We ran LDA on MgZnO2 (I-42d) (+1.5% biaxial strain in the (001) plane) and found that its V/N is 12 Å³ per atom.

We ran HSE06 on tetragonal Ce2 O2 Te1 (I4/mmm) and found that its largest local spin magnetic moment μ_spin is 0.908 μB.

We ran r2SCAN-L on orthorhombic Co2 Ir1 W1 (Cmcm) and found that its electronic DOS in a window of about ±0.2 eV centered on the Fermi energy is 0.582 states/eV per atom, its degree of spin polarisation around EF is 6.47 % and its largest local spin magnetic moment μ_spin is 0.608 μB.

We ran r2SCAN+D3(BJ)-ATM on orthorhombic Ag1 Cu4 Pt3 (Pmm2) and found that its electronic DOS in a window of about ±0.2 eV centered on the Fermi energy is 0.447 states/eV per atom.